{"formula": "Cl15NiZr6", "sg": "Im-3m", "case": "Cl-site S (site 1 of 2), on 1 of 30 sublattice sites", "xc": "r²SCAN", "density of electronic states g(E) within roughly 0.4 eV on either side of the Fermi level [states/eV per atom]": 0.292}
{"formula": "Rh3Ga", "sg": "I4/mmm", "case": "(100) surface, 5.7 Å film", "xc": "LDA", "work function [eV]": 5.25}
{"formula": "Pa3As4", "sg": "I-43d", "case": "Sn substituting for As, 1 in 16", "xc": "HSE06", "density of electronic states g(E) within roughly 0.4 eV on either side of the Fermi level [states/eV per atom]": 0.981}
{"formula": "Mo5RuPtAl", "sg": "Pmm2", "case": "Pd substituting for Pt, 1 in 4", "xc": "SCAN+rVV10", "density of electronic states g(E) within roughly 0.4 eV on either side of the Fermi level [states/eV per atom]": 0.570}
{"formula": "C3Ru2Ti5", "sg": "R-3m", "case": "neutral Ti vacancy (site 1 of 3), supercell of 40 atoms", "xc": "r²SCAN", "density of electronic states g(E) within roughly 0.4 eV on either side of the Fermi level [states/eV per atom]": 0.526}
{"formula": "Cs3Y3Zn3BiSe8", "sg": "P1", "case": "close pair", "xc": "LDA", "remark": "doubtful: it includes the strain energy of another functional's geometry", "pair association energy (negative favors association) [eV]": -1.117}
{"formula": "Cs2SnHg2Te4", "sg": "C2/m", "case": "(100) surface, 8.1 Å film", "xc": "HISS+SOC", "ionization potential (IP) [eV]": 4.94}
{"formula": "InP", "sg": "P42/mnm", "case": "(001) surface, 18.7 Å thin film", "xc": "Vashishta (force field)", "surface energy γ [J/m^2]": 0.54, "measured": "InP (F-43m): surface energy = 0.86 J/m² ((110) face, fracture surface energy)"}
{"formula": "AgMgSe4Zn2", "sg": "I-42m", "case": "neutral interstitial Ar, 32-atom supercell, referenced to the pure elements", "xc": "r²SCAN", "remark": "doubtful: a reported test of magnetic order or of stability may not show what is said of it", "formation energy E_f [eV]": 1.14}
{"formula": "Ag4AuBa5", "sg": "P4/mmm", "case": "(110) surface, 5.6 Å thin film", "xc": "HISS", "remark": "doubtful: it includes the strain energy of another functional's geometry", "surface energy γ [J/m^2]": 0.37}
{"formula": "MgTe", "sg": "R-3m", "xc": "rVV10", "calculated band gap [eV]": 1.76, "measured": "MgTe (zincblende, F-43m): band gap = 3.4 eV (direct, low temperature)"}
{"formula": "AgGeSc", "sg": "P-6m2", "case": "(11-20) surface, 4.3 Å thin film", "xc": "r2SCAN+SOC", "density of electronic states g(E) within roughly 0.2 eV on either side of the Fermi level [states/eV per atom]": 0.610}
{"formula": "RhNiAl2", "sg": "Fm-3m", "case": "(110) surface, 16.6 Å film", "xc": "HSE03+SOC", "density of electronic states g(E) within roughly 0.2 eV on either side of the Fermi level [states/eV per atom]": 0.436}
{"formula": "MoReS3Te", "sg": "Pmn21", "case": "two-dimensional structure, 1 ML", "xc": "r2SCAN+D3(BJ)", "cleaving energy [J/m^2]": 0.53}
{"formula": "D019 Fe3Ga", "xc": "r²SCAN", "density of electronic states g(E) within roughly 0.2 eV on either side of the Fermi level [states/eV per atom]": 0.506, "DOS spin polarization near EF [%]": -34.17, "largest local spin magnetic moment μ_spin [Bohr magnetons]": 2.472, "measured": "Fe3Ga (Fm-3m): ordered moment = 1.5 μB (for Fe, 298 K, site A)"}
{"formula": "Pt5Au", "sg": "P4/mmm", "case": "Ni substituting for Pt (site 3 of 3), 20% Ni", "xc": "PBEsol", "remark": "doubtful", "total spin moment ms of the cell [Bohr magnetons]": 1.398}
{"formula": "AlGa3S2Se2", "sg": "P3m1", "case": "neutral Al vacancy, supercell of 32 atoms", "xc": "LDA", "remark": "doubtful: the moment doesn't fit the electron count, so bands are partly filled on this k-mesh", "total spin moment ms of the cell [Bohr magnetons]": 0.601, "largest local spin magnetic moment μ_spin [Bohr magnetons]": 0.061}
{"formula": "Si3Ta5", "sg": "Fmmm", "case": "Si-site Fe (10-fold site), on 1 of 12 sublattice sites", "xc": "PET-OMat-S (machine-learned potential)", "substitution energy E_sub [eV]": 1.65}
{"formula": "AgCMnSc2", "sg": "P4/mmm", "case": "neutral Sc vacancy, 30-atom supercell, referenced to the pure elements", "xc": "r²SCAN", "remark": "not the ground state", "formation energy E_f [eV]": 3.71}
{"formula": "Ga6Ti5V", "sg": "Immm", "case": "(001) surface, 17.5 Å thin film", "xc": "BLYP", "remark": "doubtful: it includes the strain energy of another functional's geometry", "surface energy γ [J/m^2]": 0.88}
{"formula": "thortveitite-type Ge2In2O7", "sg": "C2/m", "xc": "evGW0@r2SCAN", "calculated widest gap in the density of states around EF [eV]": 4.100, "calculated E_LUMO − E_HOMO [eV]": 4.100, "measured": "band gap = 4.43 eV"}
{"formula": "PtS4Se2Ti2", "sg": "Cm", "xc": "PET-OMat-S+D3(BJ) (machine-learned potential)", "bulk modulus B0 [GPa]": 43}
{"formula": "CsH2N", "sg": "P21/m", "case": "(010) surface, 10.4 Å thin film", "xc": "LDA", "electron affinity χ [eV]": 1.26}
{"formula": "NbRu2Fe", "sg": "P4/mmm", "case": "(110) surface, 8.8 Å film", "xc": "LDA", "net magnetization [μ_B/atom]": 0.88}
{"formula": "TiV2Mn", "sg": "Immm", "xc": "mBEEF", "average volume per atom [Å³/atom]": 13.2}
{"formula": "AlBeGaTe4", "sg": "I-4", "case": "neutral Al-on-Ga antisite defect, supercell of 35 atoms", "xc": "LDA", "calculated widest gap in the density of states around EF [eV]": 1.127, "calculated E_LUMO − E_HOMO [eV]": 1.127}
{"formula": "K2O5S2", "sg": "P21/m", "case": "(010) surface, 9.2 Å thin film", "xc": "r2SCAN+rVV10", "calculated band gap [eV]": 3.58}
{"formula": "AsCu2S4Zn", "sg": "I-42m", "case": "S-site Cl, on 1 of 16 sublattice sites", "xc": "LDA", "remark": "doubtful: it includes the strain energy of another functional's geometry", "substitution energy E_sub [eV]": -0.80}
{"formula": "MgO6Si2Sn", "sg": "C2/c", "case": "(001) surface, 10.3 Å thin film", "xc": "HSE06", "mean nearest-neighbour (NN) spacing [Å]": 1.686, "slab thickness between the outermost nuclei [Å]": 9.740, "closest atom–atom distance [Å]": 1.585}
{"formula": "CdHgMg2Se4", "sg": "I-42m", "case": "Se-site Bi, on 1 of 16 sublattice sites", "xc": "r²SCAN", "cell length a [Å]": 6.064, "c lattice constant [Å]": 12.27, "doped-site bond distance d_avg, averaged over the 4 nearest neighbours [Å]": 2.825, "ΔV/V (per-atom volumes) [%]": 1.863}
{"formula": "AuSbSn2", "sg": "R-3m", "case": "(11-20) surface, 8.4 Å thin film", "xc": "HSE06", "remark": "doubtful: it includes the strain energy of another functional's geometry", "surface energy γ [J/m^2]": 0.47}
{"formula": "GaSBr", "sg": "Pmn21", "case": "sheet, 1 layer", "xc": "SCAN", "ionization potential (IP) [eV]": 7.02}